Q: What does GGA-PBE give for Sr2RhO4 in I4/mmm, no. 139?
A: The electronic DOS in a window of about ±0.2 eV centered on the Fermi energy is 0.438 states/eV per atom, the DOS spin polarization near EF is -39.10 % and the largest single-site spin moment (m_max) is 0.637 Bohr magnetons.

Task: estimate the r²SCAN result for Cs4BiNbI12 in R-3m.
Answer: cell volume per atom 47 Å3/atom

Task: estimate the revTPSS result for CoFePd3Ni3 in P-4m2, no. 115.
Answer: net magnetic moment μ 1.0 μB per atom

Q: What does PET-OMat-S (machine-learned potential) give for Sc2V2CoCu in P4/mmm, no. 123?
A: The cell volume per atom is 16 Å3/atom.